Calculated properties

A Ga atom (bonded to 4 O at 1.81 to 1.86 Å) in amorphous InGaZnO4 of low density (4.75 g/cm³) (defect-free, quenched sample 5) was studied in HSE06 on r2SCAN geometries (remark: such values missed their lab check; a learned potential made the glass), where its ⁷¹Ga quadrupolar coupling constant C_Q equals 15.2 MHz.